[r2SCAN ΔSCF] wurtzite ZnO [P6_3mc], nitrogen-zinc pair (N_O–Zn_i), charge +1, atom: O with 5 Zn at 2.01 to 2.32 Å, 2.3 Å from the defect (remark: such values missed their lab check): O 1s core-level shift relative to the perfect crystal = 0.57 eV, O 1s initial-state CLS vs. defect-free bulk = 0.78 eV, final-state relaxation contribution to the O 1s BE shift from the perfect-lattice value = -0.21 eV
[PBEsol ΔSCF on HSE06 geometries] atomistic model 3 of SiO2 on the (001) surface of silicon, O atom (bonded to 2 Si at 1.60 Å with an angle of 163°; 5.5 Å from the defect's centre; 3.6 Å into the amorphous SiO2 from the interface) at interstitial H (charge +1; 4.8 Å into the amorphous SiO2 from the interface) in a stack (remark: atoms' shifts narrowly missed their lab check; one small model of the interface): change in the same atom's O 1s binding energy on introducing the defect = 0.49 eV, O 1s binding-energy shift excluding final-state screening, vs. the same atom with no defect = 0.48 eV, final-state (screening) contribution to the O 1s binding energy shift relative to the same atom in the defect-free structure = 0.01 eV
[HSE06 ΔSCF on r2SCAN geometries] amorphous In-Ga-Zn-O (In:Ga:Zn = 5:1:6), O atom (of a hydroxyl; neighbours Zn at 2.10 Å (which has 4 O), In at 2.25 Å (6 O), In at 2.32 Å (6 O); H at 0.973 Å; 0.97 Å from the defect) at interstitial H (charge +1; as a hydroxyl; nearest metals Zn at 2.3 Å, Zn at 2.5 Å, In at 2.5 Å, In at 2.7 Å and In at 2.9 Å) (remark: a learned potential made the glass; without the cell's charged background, about 0.2 eV higher per unit of positive charge): core-electron binding energy shift ΔCEBE of O 1s from the O mean in the defect-free film = 1.62 eV
[PBEsol ΔSCF on r2SCAN+rVV10 geometries] hydroxylated m-HfO2(-111) with terminal and bridging OH coverages of 2.3 and 2.3 nm⁻², O atom (in C6H18HfN3O3; bonded to C, O and Hf) of the adsorbed product of the step O-Hf(NMe2)3* + O3 → O-Hf(NMe2)2(NMeCH2-OOOH)* (earlier: Hf(NMe2)4 binds at O-H and loses NMe2 as HNMe2), coverage 0.76 × 10¹⁴ cm⁻² (remark: not checked against measurements; the product may have lower forms; less sure, as electrons probably drifted into a level that the hole pulls down): ΔBE(O 1s) vs. O bonded to O in O3(g) = -3.42 eV
[HSE06 ΔSCF on r2SCAN geometries] amorphous InGaZnO4 (cooled at 3 K/ps), O atom (neighbours Ga at 1.88 Å (which has 4 O), Ga at 1.89 Å (3 O), Ga at 1.92 Å (4 O); 3.01 Å from the defect) at an O vacancy (charge 0; the missing O was bonded to 1 In and 2 Ga; nearest metals Ga at 1.7 Å, In at 1.9 Å, Ga at 2.4 Å, In at 3.3 Å and Ga at 3.4 Å) (remark: not checked against measurements; a learned potential made the glass): core-electron binding energy shift ΔCEBE of O 1s from the O mean in the defect-free film = 0.06 eV
[PBEsol ΔSCF on HSE06 geometries] SiO2 on InGaZnO4 (both amorphous), O atom (bonded to 1 Si at 1.58 Å and 1 In at 1.98 Å with an angle of 153°; 2.7 Å from the defect's centre; 1.2 Å into the amorphous SiO2 from the interface) at an O vacancy (charge 0; 1.3 Å into the amorphous InGaZnO4 from the interface) in a stack (remark: atoms' shifts narrowly missed their lab check; one small model of the interface; includes a wider rearrangement of the stack): change in the same atom's O 1s binding energy on introducing the defect = 0.30 eV, O 1s binding-energy shift excluding final-state screening, vs. the same atom with no defect = 0.38 eV, final-state (screening) contribution to the O 1s binding energy shift relative to the same atom in the defect-free structure = -0.08 eV
[HSE06 ΔSCF on r2SCAN geometries] amorphous In-Ga-Zn-O (In:Ga:Zn = 4:2:3), O atom (neighbours Zn at 2.00 Å (which has 5 O), In at 2.10 Å (4 O), In at 2.30 Å (5 O), In at 2.31 Å (5 O); 2.6 Å from the defect) at an O vacancy (charge 0; the missing O was bonded to 1 In, 1 Ga and 1 Zn; nearest metals Ga at 1.6 Å, Zn at 1.7 Å, In at 2.3 Å, In at 3.0 Å and Zn at 3.1 Å) (remark: not checked against measurements; a learned potential made the glass): core-electron binding energy shift ΔCEBE of O 1s from the O mean in the defect-free film = 0.00 eV
[PBEsol ΔSCF on r2SCAN geometries] tetragonal rutile SnO2, substitutional cadmium on the tin site, charge -2, atom: O with 2 Sn at 1.97 to 1.99 Å and 1 Cd at 2.24 Å, 2.2 Å from the defect (remark: such values missed their lab check): O 1s core-level shift relative to the perfect crystal = -1.47 eV
[LAK ΔSCF on r2SCAN geometries] a-InZnO (In:Zn = 1:3), random atom, in the absence of defects (remark: not checked against measurements; a learned potential made the glass): ΔBE(O 1s) vs. the defect-free film's O mean, avg. of the 11 sites bonded to 1 In + 3 Zn = 0.01 eV, mean O 1s core-level binding-energy shift over the 6 sites bonded to 4 Zn (relative to the O mean in the defect-free film) = 0.21 eV, Zn 2p BE shift vs. the defect-free film's Zn mean (average of 8 sites) = -0.05 eV, Zn 2p BE shift vs. the defect-free film's Zn mean (lowest of 8 sites) = -0.45 eV, shift in Zn 2p core-electron binding energy (ΔCEBE) from the Zn average of the film without defects, maximum of 8 sites = 0.25 eV, intersite spread in the chemical shift of the Zn 2p photoelectron binding energy (1σ, 8 sites) = 0.24 eV
[PBEsol ΔSCF on HSE06 geometries] HfO2 on Si(110) with an interfacial SiO2 layer, O atom (bonded to 1 H at 0.97 Å, 1 Si at 1.71 Å and 1 Hf at 2.17 Å; bonded to the added H; 1.4 Å into the amorphous SiO2 from the SiO2/HfO2 interface nearest the channel's lower face) at interstitial H (charge +1; 1.5 Å into the amorphous SiO2 from the SiO2/HfO2 interface nearest the channel's lower face) in a stack (remark: atoms' shifts narrowly missed their lab check; one small model of the interface; a final state kept from drawing electrons into an empty level): change in the same atom's O 1s binding energy on introducing the defect = 3.55 eV, O 1s binding-energy shift excluding final-state screening, vs. the same atom with no defect = 2.93 eV, final-state (screening) contribution to the O 1s binding energy shift relative to the same atom in the defect-free structure = 0.62 eV
[HSE06 ΔSCF] HfO2 on InGaZn4O7 (both amorphous), O atom (bonded to 1 Zn at 1.95 Å and 2 Hf at 2.05 to 2.16 Å; 4.1 Å from the defect's centre; at the interface) at an O vacancy with added 2 H (charge +4; 1.2 Å into the amorphous InGaZn4O7 from the interface) in a stack (remark: atoms' shifts narrowly missed their lab check; one small model of the interface; includes a wider rearrangement of the stack; the passivant doesn't stay bonded at the defect): change in the same atom's O 1s binding energy on introducing the defect = 0.59 eV
[r2SCAN ΔSCF] alpha-quartz SiO2 [P3_221], carbon-vacancy pair (C_Si–Va_O), charge +2, atom: O with 3 Si at 1.77 to 1.81 Å, 1.8 Å from the defect (remark: such values missed their lab check; an unsure alignment): O 1s core-level shift relative to the perfect crystal = 3.50 eV, O 1s initial-state CLS vs. defect-free bulk = 3.89 eV
[PBEsol ΔSCF on r2SCAN geometries] HfZrO4 [Pc], oxygen divacancy (Va_O–Va_O), polar orthorhombic phase, Hf and Zr in alternate (001) planes, charge +2, on the O site with 2 Hf at 2.04 to 2.13 Å and 1 Zr at 2.17 Å and the O site with 2 Hf at 2.12 to 2.24 Å and 2 Zr at 2.15 to 2.26 Å, atom: O with 2 Hf at 2.09 to 2.72 Å and 2 Zr at 2.12 to 2.30 Å, 2.3 Å from the defect (remark: such values missed their lab check): O 1s binding energy shift with respect to the corresponding site in the pristine bulk = 0.62 eV, O 1s XPS chemical shift vs. the mean of all oxygen sites in the defect-free crystal = 0.40 eV
[HSE06 ΔSCF on HSE06+D3(BJ) geometries] amorphous Al2O3 on monolayer WSe2, O atom (bonded to 4 Al at 1.78 to 2.05 Å; 3.1 Å into the amorphous Al2O3 from the interface) in a stack (remark: atoms' shifts narrowly missed their lab check; one small model of the interface): O 1s core-electron binding energy shift (ΔCEBE), with the a-Al2O3 interior average set to zero = -0.52 eV
[LAK ΔSCF on r2SCAN geometries] a-GaZnO (Ga:Zn = 2:1), O atom (neighbours Ga at 1.81 Å (which has 4 O), Ga at 1.84 Å (4 O), Ga at 1.90 Å (5 O)), pristine structure from quench run 1 (remark: not checked against measurements; a learned potential made the glass): core-electron binding energy shift ΔCEBE of O 1s from the O mean in the defect-free film = 0.33 eV
[PBEsol ΔSCF on r2SCAN+rVV10 geometries] hydroxylated hexagonal La2O3(0001), with 10.0 OH per nm², O atom (in CH3O3S; bonded to S, and to 2 La of the surface; accepting an H bond from O) of the adsorbed product of the step OH* + MeSO3H → O3SMe* + H2O, coverage 0.83 per nm² (remark: its lab check passed, but had no case like this; one of several forms of this termination; the surface is metastable, as it has a lower form; the substrate's O line converged slowly; the product may have lower forms; a little less sure, as it converged slowly): ΔEB(O 1s) relative to the substrate line = 3.78 eV